DFT results

r2SCAN+rVV10 gives the reaction aniline → NHPh* + H* (by N-H scission) on hydroxylated wz-ZnO(0001) slab with a bridging OH surface density of 5.6 nm⁻² (simulation cell cross-section 1.08 nm²) (remark: the polar slab has an unscreened field) a qB(reacting Zn, TS) from Bader charge analysis of 1.27 e, a qB(reacting O, TS) from Bader charge analysis of -1.23 e, a qB(reacting N, TS) from Bader charge analysis of -1.22 e and a qB(reacting H, TS) from Bader charge analysis of 0.58 e.
r2SCAN+rVV10 gives the reaction [C6H6N]* + MoO2Cl2 → Cl* + [C6H6N]MoO2Cl at a full inhibitor layer of aniline (bound by aniline + OH* → C6H6N* + H2O; 4.3 per nm²), less one molecule per cell, on OH-terminated amorphous InGaZnO4 (6.9 OH nm⁻²) (simulation cell cross-section 1.16 nm²) (remark: an unconfirmed saddle; one patch of a glass that a learned potential made; the slab has a lower form) a qB(reacting Zn, TS) from Bader charge analysis of 1.29 e, a qB(reacting N, TS) from Bader charge analysis of -1.28 e, a qB(reacting Mo, TS) from Bader charge analysis of 2.49 e and a qB(reacting Cl, TS) from Bader charge analysis of -0.62 e.